DFT results

Compound	Symmetry	Case	Theory	Result	experiment
triclinic Na3C26(BH4)2	P1	-	r2SCAN+rVV10	ρ 1.84 g/cm³; ΔE vs. competing phases 7 meV/atom; cohesive energy of the solid 6.15 eV/atom; Fermi-level density of states 0.07 per eV per atom	-
Co2ZnGa4Ge	P2	-	r2SCAN+rVV10	ρ 7.41 g/cm³; ΔE vs. competing phases 39 meV/atom; cohesive energy of the solid 3.61 eV/atom; Fermi-level density of states 0.18 per eV per atom	-
orthorhombic Ba7Ti32TeO72	Amm2	-	DFT-r2SCAN	ρ 4.48 g/cm³; ΔE vs. competing phases 19 meV/atom; cohesive energy of the solid 6.61 eV/atom	-
monoclinic SrFe7Sc15InS32	Cm	-	DFT-r2SCAN	ρ 3.21 g/cm³; ΔE vs. competing phases 47 meV/atom; cohesive energy of the solid 5.11 eV/atom	-
GaAsO4	P21/c	no spin	r2SCAN+rVV10	ρ 4.90 g/cm³; cohesive energy of the solid 4.59 eV/atom	GaAsO4 (hexagonal, P3121): density = 4.2 g/cm³
Ca5Mg4Ge4	I4/m	-	DFT-r2SCAN	ρ 3.07 g/cm³; ΔE vs. competing phases 59 meV/atom; cohesive energy of the solid 3.09 eV/atom; Fermi-level density of states 0.17 per eV per atom	-
tetragonal Ag2MgO4	I41/a	-	DFT-r2SCAN	ρ 6.34 g/cm³; ΔE vs. competing phases 89 meV/atom; cohesive energy of the solid 3.53 eV/atom	-
tetragonal HgAl2GeAs4	I-42m	-	r2SCAN+rVV10	ρ 5.49 g/cm³; ΔE vs. competing phases 37 meV/atom; cohesive energy of the solid 3.36 eV/atom	-